DD-PBE0 on HSE06 geometries predicts that the Zr interstitial in diamond cubic silicon in No. 227 (charge +1, spin 3/2, about Td symmetry, nucleus: Zr with 10 Si at 2.52 to 2.81 Å, part of the defect and with the most spin) has a ∫(ρ↑ − ρ↓) dV over the atom's Voronoi cell of 0.786 electrons. RPBE-D3(0) on r²SCAN+rVV10 geometries predicts that one CO molecule on free-standing monolayer h-BN with a ten-atom hole (two fused rings) whose 8 rim atoms each carry one H (the relaxed defect's two sides differ, and one is called the upper) (remark: r2SCAN+rVV10 missed its lab check on the few such cases measured; partly strain, at r2SCAN+rVV10's lattice constant) has a barrier to pass through the sheet from its physisorption well on the upper side of 0.11 eV. optB88-vdW//rev-vdW-DF2 predicts that the reaction CH₂CHCH₂* + O* → CH₂CCH₂* + OH* on the Ir(211) surface (remark: the same calculation in rev-vdW-DF2 missed its lab check; a much lower path may exist) has a ΔE‡ from the separately adsorbed reactants of 2.26 eV. r²SCAN predicts that an O atom (bonded to 2 In and 1 Ga; 3.34 Å from the defect) at interstitial H (charge +1; as a hydroxyl; nearest metals Ga at 2.4 Å, In at 2.6 Å, Zn at 2.8 Å, Ga at 3.2 Å and Zn at 3.3 Å) in amorphous InGaZnO₄ with a low mass density of 4.75 g cm⁻³ (remark: such values missed their lab check; a learned potential made the glass) has a ¹⁷O QCC (C_Q) of 5.93 MHz and a ηQ of 0.31. r²SCAN+rVV10 gives the etch step *AlF3 + HF(g) → *AlF3-F + H (on 1 O) (HF splitting its H-F bond) on fluorinated α-Al2O3(0001), with 15.3 bridging F per nm² (supercell cross-section 1.37 nm²) (remark: a surface atom is also pulled from its site; the reacting atom has left the lattice) a theoretical HOMO–LUMO gap of the thin slab with the reaction products adsorbed, including surface states of 6.85 eV. LAK on r²SCAN geometries predicts that an O atom (bonded to 3 In and 1 Zn; 3.20 Å from the defect) at an O vacancy holding one H (charge +1; as H on metal; the missing O was bonded to 4 In; nearest metals In at 2.0 Å, In at 2.2 Å, In at 2.8 Å, In at 3.0 Å and In at 3.6 Å) in amorphous In-Zn mixed oxide with a molar In-to-Zn ratio of 5:1 (remark: such values missed their lab check; a learned potential made the glass; the sign means little, as η is near 1) has a ¹⁷O QCC (C_Q) of -2.46 MHz. PBEsol on HSE06 geometries gives interstitial F next to interstitial H in monoclinic ZrO2 in P21/c (charge -1, spin 1/2, about C1 symmetry) (remark: this charge is never the stable one) a total spin population on the F atoms of 0.00 electrons, a total spin population on the H atoms of 0.01 electrons, a total spin population on the O atoms of 0.30 electrons and a total spin population on the Zr atoms of 0.69 electrons. B2GP-PLYP-D3(BJ)//ωB97X-D3(BJ) gives the gas-phase dissociative ionization e⁻ + FeCp(SiH3)(CO)2 → FeCp(CO)2 + SiH3⁺ + 2 e⁻ (remark: not checked against measurements; the double hybrid and the other functionals disagree; spin-contaminated) a thermochemical threshold Eth(0 K) of 11.45 eV.